Calculated properties

amorphous multicomponent oxide with In, Ga and Zn cations in a mole ratio of 1:3:6, O atom (neighbours Ga at 1.91 Å (which has 3 O), Ga at 1.94 Å (4 O), Zn at 2.02 Å (4 O), Zn at 2.04 Å (5 O); 2.7 Å from the defect) at interstitial H (charge -1; as H on metal; nearest metals Ga at 1.6 Å, In at 2.4 Å, Zn at 2.9 Å, Ga at 2.9 Å and Ga at 3.0 Å)
functional: r2SCAN ΔSCF
remark: not checked against measurements; a learned potential made the glass; usually not the lowest form at this charge; without the cell's charged background, about 0.2 eV higher per unit of positive charge
core-level O 1s binding-energy shift (relative to its element's mean in the defect-free film): 0.77 eV

a-SiO2 (4.1 OH/nm²), O atom (in C6H15O3Si; bonded to C and Si; one of 2 alike) of the adsorbed product of the step O-H* + Si(OEt)4 → O-Si(OEt)3* + EtOH, adsorbed at an areal density of 0.69/nm²
functional: HSE06 ΔSCF on r2SCAN+rVV10 geometries
remark: not checked against measurements; one small patch, and a learned potential made the glass; the surface is metastable, as it has a lower form; the product may have lower forms
core-level O 1s binding-energy shift (relative to O bonded to C and Si in gaseous Si(OEt)4): 0.20 eV